{"formula": "Si/Ti-terminated Ti5Si3(0001) with one Ti atom 3.8 Å below the surface replaced by Cu", "xc": "RPBE on rescaled rev-vdW-DF2 geometries", "remark": "the same calculation in rev-vdW-DF2 missed its lab check on pure metals", "substitution energy (Cu taken from solid Cu, Ti returned to solid Ti) [eV]": 1.42}
{"formula": "Pd substituting for one Zr atom at a depth of 4.6 Å in Si-terminated ZrSi2(021)", "case": "lattice constants c < a < b", "xc": "RPBE on rescaled rev-vdW-DF2 geometries", "remark": "the same calculation in rev-vdW-DF2 missed its lab check on pure metals", "substitution energy (Pd taken from solid Pd, Zr returned to solid Zr) [eV]": 2.76}
{"formula": "Al/Ru-terminated RuAl(110) with one Ru atom 2.1 Å below the surface replaced by Ag", "xc": "r2SCAN+rVV10 on rescaled rev-vdW-DF2 geometries", "remark": "the same calculation in rev-vdW-DF2 missed its lab check on pure metals; the slab may have a lower magnetic state", "substitution energy (Ag taken from solid Ag, Ru returned to solid Ru) [eV]": 0.63, "segregation energy (from the like site 4.2 Å deep, negative if this site is favored) [eV]": -0.03}
{"formula": "W substituted for one Ta atom 3.7 Å beneath the N-terminated (10-11) surface of ε-TaN", "xc": "r2SCAN+rVV10 on rescaled rev-vdW-DF2 geometries", "remark": "the same calculation in rev-vdW-DF2 missed its lab check on pure metals", "substitution energy (W taken from solid W, Ta returned to solid Ta) [eV]": 2.39}